First-principles data

1. MgHgCd2Te4 in I-4: HSE06 calculated bandgap 1.55 eV
2. Ti2GeN in P6_3/mmc: PBEsol density 6.07 g/cc, energy above the lowest-energy combination of other phases -10 meV atom⁻¹, DOS(E_F) 0.50 per eV per atom
3. Na2Hg2Se3 in C2/c: r²SCAN shear modulus G 10 GPa, tensile modulus 28 GPa
4. Ta8Ru(10-11) slab in R-3: r2SCAN+rVV10 surface energy γ 3.22 J m-2
5. CuGaSiSe4 in I-4: HSE06 net magnetic moment μ 0.00 μB/atom
6. Be31FeO32 in Fmm2: r²SCAN bulk modulus K 208 GPa
7. AgZn18W17N36 in P-6m2: r²SCAN (remark: the magnetic order is undecided) net magnetic moment μ 0.01 μB/atom
8. HgAl4P4Se in R3m: HSE06 calculated min. direct gap 2.29 eV, calculated fundamental gap including spin–orbit effects 1.67 eV
9. MgAl2Si2(0001) slab in P-3m1: r²SCAN r²SCAN ΔE_ads(F) -2.353 eV
10. K2MgZnF6 in P4/mmm: HSE06 calculated bandgap 7.65 eV
11. Zn4BeS5(312) slab in I-4, against: water: r2SCAN+rVV10 semilocal ionization energy 6.43 eV, χ (semilocal DFT) 3.18 eV
12. alpha-lanthanum(III) sulfide(201) slab: r²SCAN surface energy γ 0.67 J m-2
13. SnGe2Si(213) slab in I-42d: r²SCAN (remark: may be polar) surface energy γ 1.11 J m-2
14. Ga4SnSb2Te in I-42m: HSE06 atomic volume 29.5 Å³ per atom
15. ScHf4N5 in R-3m, (10-17) surface: r²SCAN electron work function 2.63 eV
16. Mg8Cd3SnS12 in P1: G0W0 with the Bethe-Salpeter equation (from r2SCAN) (remark: estimated for the indirect exciton, with the direct one at 2.59 eV) calculated G0W0+BSE optical gap 2.24 eV
17. RuRh2(102) slab in I4/mmm: r²SCAN surface energy γ 2.64 J m-2
18. gadolinium tritelluride in Cmcm: r2SCAN+rVV10 density 7.40 g/cc, energy above the lowest-energy combination of other phases -19 meV atom⁻¹, crystal binding energy relative to isolated atoms 4.04 eV per atom, DOS(E_F) 0.20 per eV per atom
19. MnCo4Ge6 in I-42m, dilute Bi impurity: r²SCAN solution energy of Bi 0.96 eV, Bi solution enthalpy at saturation 0.96 eV, volume change per Bi solute atom 10.6 Å³
20. CdGaPS in R3m: HSE06 with spin-orbit coupling where it matters, averaged at 300 K, over all directions HSE06 mean hole effective mass m_h* 0.56 m_0
21. CdGeN2 in Pmc21: DD-RSH-CAM with spin-orbit coupling calculated excess of the smallest direct bandgap over the fundamental bandgap at the DD-RSH-CAM level 0.00 eV
22. LiSb2Te4 in R-3m: r2SCAN+rVV10 shear modulus G 17 GPa, tensile modulus 42 GPa
23. Ag3SbSe3 in R3c: r2SCAN+rVV10 density 6.73 g/cc, energy above the lowest-energy combination of other phases 23 meV atom⁻¹, crystal binding energy relative to isolated atoms 3.08 eV per atom
24. Ca3Au2Bi2(114) slab in Immm: r2SCAN+rVV10 electron work function 3.82 eV
25. Cu2PS4 in I-4: r²SCAN calculated bandgap 0.00 eV
26. Cd4Te2SeS in I-4: the study of doping limits (r2SCAN+rVV10, against HSE06's band edges) p-type Fermi level limit above E_v -0.16 eV, n-type Fermi-level pinning position below the conduction band edge -0.59 eV
27. HfMn3 in P3m1, no spin: r²SCAN shear modulus G 48.5 GPa, tensile modulus 136 GPa
28. Y4HfN5 in I4/m, interstitial B: r²SCAN single-atom boron binding energy in the host -2.51 eV, V(host + one B atom) − V(host) 17.4 Å³, B-induced change in net cell magnetic moment (one atom added) 0.00 Bohr magnetons
29. Ta2NiSi2(20-1) slab in C2/m, no spin: r²SCAN electron work function 4.53 eV
30. nitrogen tetroxide in Im-3: HSE06 calculated min. direct gap 4.60 eV
31. Li2CuP in P6_3/mmc: r2SCAN+rVV10 density 3.39 g/cc, energy above the lowest-energy combination of other phases -50 meV atom⁻¹, crystal binding energy relative to isolated atoms 3.36 eV per atom, DOS(E_F) 0.09 per eV per atom
32. Sc2Hf3N4 in P-3m1: r²SCAN ΔE_f -1.90 eV per atom